CuAl2 (space group I4/mcm), Re migration by the vacancy mechanism, on Al's site, paired with a vacancy of Al / optB86b-vdW on r2SCAN geometries (remark: the same calculation in r2SCAN missed its lab check) / Q at fixed vacancy concentration 0.97 eV